{"compound": "B19 TiPd", "space_group": "Pmma", "system": "Co substituting for Pd, 25% Co", "method": "DFT (r2SCAN)", "lattice parameter along the a axis [Å]": 4.451, "b [Å]": 2.792, "cell length c [Å]": 4.784, "⟨dNN⟩ (dopant site, 12-fold coordination) [Å]": 2.754, "ΔV/V (per-atom volumes) [%]": -3.741}
{"compound": "AlO4W", "space_group": "Cmmm", "system": "indium substitutional on tungsten (In_W), substituted fraction x = 1/4", "method": "DFT-PBEsol", "remark": "doubtful: a missing or small moment may come from starting with too little spin, or none", "substitution energy [eV]": 2.22}
{"compound": "Co3Rh3TiW", "space_group": "P-4m2", "method": "BEEF-vdW", "density of states within about 0.4 eV of the Fermi energy [states/eV per atom]": 0.870}
{"compound": "CrMg6MnO8", "space_group": "P4/mmm", "system": "neutral vacant magnesium site (Va_Mg) (site 1 of 3), cell size N_atoms = 32", "method": "hybrid DFT (HSE06)", "density of states within about 0.4 eV of the Fermi energy [states/eV per atom]": 0.041, "electron spin polarization in an energy window around EF [%]": 100, "total magnetic moment per cell [Bohr magnetons]": 16, "largest local magnetic moment (spin contribution) [Bohr magnetons]": 4.295}
{"compound": "Pd2Au2AgCu2", "space_group": "C2/m", "system": "neutral Au vacancy, 28-atom cell, from the pure elements", "method": "MACE-MPA-0 (machine-learned potential)", "formation energy E_f [eV]": 1.22}
{"compound": "HfV2B6", "space_group": "P6/mmm", "system": "(10-10) surface, 13.7 Å film", "method": "mBEEF", "remark": "doubtful: it includes the strain energy of another functional's geometry", "E_surf [J m⁻²]": 3.47}
{"compound": "CoLa4Mg", "space_group": "F-43m", "system": "iron substitutional on cobalt (Fe_Co), substituted fraction x = 1/4", "method": "hybrid DFT (HSE06)", "density of states within about 0.4 eV of the Fermi energy [states/eV per atom]": 0.806}
{"compound": "AlInLa2Pd4", "space_group": "P-3m1", "method": "DFT-PBEsol", "softest optical mode frequency at q = 0 (negative if unstable) [cm^-1]": 55.50}
{"compound": "InPt3", "space_group": "P6_3/mmc", "system": "(0001) facet, 6.9 Å thin film", "method": "DFT (r2SCAN)", "nearest-neighbor distance averaged over all atoms [Å]": 2.804, "extent of the slab's atomic coordinates along the surface normal [Å]": 4.851, "minimum nearest-neighbour distance [Å]": 2.793}
{"compound": "Au5Sn2Sb2", "space_group": "C2/m", "system": "(010) surface, 4.4 Å film", "method": "DFT-PBEsol", "remark": "doubtful", "density of states within about 0.2 eV of the Fermi energy [states/eV per atom]": 0.473}
{"compound": "CoIr2Ni", "space_group": "I4/mmm", "system": "zinc substitutional on nickel (Zn_Ni), substituted fraction x = 1/8", "method": "DFT (r2SCAN)", "density of states within about 0.4 eV of the Fermi energy [states/eV per atom]": 0.999, "electron spin polarization in an energy window around EF [%]": 3.74, "largest local magnetic moment (spin contribution) [Bohr magnetons]": 2.250}
{"compound": "CaMgP2Sr", "space_group": "Cmc2_1", "system": "(0 1 0) facet, 8.2 Å thin film", "method": "hybrid DFT (HSE06)", "computed Eg (direct) [eV]": 1.475}